First-principles data

crystal & space group & system & theory & remark & result \\
\hline
Tl2GeSe3 & P-1 & B substituting for Ge, 1 in 6 & r2SCAN & - & substitution energy E$_{sub}$ 1.33 eV \\
PdAgF4 & P21/c & neutral Pd-on-Ag antisite, 24-atom cell & PBEsol & - & D(E) averaged from about 0.4 eV below to about 0.4 eV above E$_{F}$ 0.466 states/eV per atom \\
Pt$_{3}$ZrCa$_{2}$Ge$_{4}$ & P-4m2, tetragonal & - & LDA & - & D(E) averaged from about 0.4 eV below to about 0.4 eV above E$_{F}$ 0.463 states/eV per atom \\
Pt2CoPdNi4Si4 & I4mm & - & r2SCAN & - & volume per atom 12.2 Å3/atom \\
IrSF & P3m1, trigonal & isolated sheet, 4-layer slab & LDA & doubtful & conduction band minimum below the vacuum level 4.07 eV \\
Ga$_{4}$NiCo$_{2}$Ir & R-3m, rhombohedral & (11-20) facet, 6.2 Å thick film & PBEsol & - & WF 4.93 eV \\
NbTiZr$_{4}$N$_{6}$ & P3m1, trigonal & substitutional C impurity at the N site (site 2 of 6), on 1 of 24 sublattice sites & HSE06 & doubtful: it includes the strain energy of another functional's geometry & substitution energy E$_{sub}$ 1.25 eV \\
BaCaMgZn & F-43m & neutral Ca-on-Mg antisite, 32-atom cell, from the pure elements & HSE06 & doubtful: it includes the strain energy of another functional's geometry & formation enthalpy 0.64 eV \\
ordered Sn$_{0.5}$Si$_{0.125}$Ge$_{0.375}$ & Pmm2, orthorhombic & neutral vacancy on the Sn sublattice (site 4 of 4), calculated in a cell of 32 atoms & PBEsol & - & D(E) averaged from about 0.4 eV below to about 0.4 eV above E$_{F}$ 0.237 states/eV per atom \\
YB$_{2}$C & Pbam, orthorhombic & - & PBEsol & - & wavenumber of the lowest-lying optical phonon at the Brillouin zone centre (negative if imaginary) 160.6 cm⁻¹ \\
Ca2LaSbO6 & P21/c & (001) surface, 8.2 Å film & r2SCAN & doubtful: the cells may differ in a second way, such as a distortion that only some of them made, so their differences needn't come from the stated change & surface energy per unit area 1.23 J/m^2 \\
Ta2WCo9 & P4/mmm & neutral Ta vacancy, 48-atom cell & r2SCAN+rVV10 & - & spin polarisation in the vicinity of the Fermi level -64.47 %; largest atomic spin magnetic moment 1.352 Bohr magnetons \\